## BiAuF6 [Immm, orthorhombic]
PBEsol results
density of states N(E) averaged over approximately EF ± 0.4 eV: 0.387 states/eV per atom

## Pt4AuCu [P4/mmm, tetragonal]
MS-B86bl results
density of states N(E) averaged over approximately EF ± 0.4 eV: 1.105 states/eV per atom

## ordered W0.625Mo0.375 [P4/mmm, tetragonal], Va(W)^{0} (site 1 of 3), 32-atom cell
r2SCAN results
density of states N(E) averaged over approximately EF ± 0.4 eV: 0.545 states/eV per atom

## LiAg3Ru2O6 [C2/m]
PBEsol+SOC results
density of states N(E) averaged over approximately EF ± 0.4 eV: 0.443 states/eV per atom
maximum local spin moment: 1.414 μ_B
maximum absolute local orbital moment: 0.039 μ_B

## Ru5Co7 [P3m1, trigonal], Ni(Ru) (site 4 of 5), 20% Ni
mBEEF results
density of states N(E) averaged over approximately EF ± 0.4 eV: 0.984 states/eV per atom
DOS spin polarization near EF: -29.23 %
cell spin magnetic moment: 12.29 μ_B
maximum local spin moment: 1.847 μ_B

## Hf3ZrRu4 [Pmmm], neutral Ru vacancy (next to 8 Hf), 32-atom cell
PBEsol results
density of states N(E) averaged over approximately EF ± 0.4 eV: 0.324 states/eV per atom

## L12 Pt3Sn [Pm-3m]
HSE12 results
density of states N(E) averaged over approximately EF ± 0.4 eV: 0.213 states/eV per atom

## Sc3Te4 [Cmmm, orthorhombic], Te(Sc)^{0} (site 2 of 2), 28-atom cell
HISS results
density of states N(E) averaged over approximately EF ± 0.4 eV: 0.182 states/eV per atom

## MgCdPt3Si [R3m, rhombohedral]
r2SCAN results
remark: doubtful: the average over energy may be far from the value at the Fermi level itself, and can even change the other way
density of states N(E) averaged over approximately EF ± 0.4 eV: 0.245 states/eV per atom

## Mg3Ga13 [Amm2, orthorhombic], Al(Ga) (site 3 of 7), 1 in 26
r2SCAN results
density of states N(E) averaged over approximately EF ± 0.4 eV: 0.342 states/eV per atom

## MoVSn2S8 [P3m1, trigonal], Te(S) (site 2 of 8), 1 in 32
mBEEF results
density of states N(E) averaged over approximately EF ± 0.4 eV: 0.212 states/eV per atom
cell spin magnetic moment: 4.734 μ_B
maximum local spin moment: 1.463 μ_B

## PdAu2Al6 [C2/m, monoclinic], Va(Au)^{0}, 45-atom cell
HISS results
density of states N(E) averaged over approximately EF ± 0.4 eV: 0.270 states/eV per atom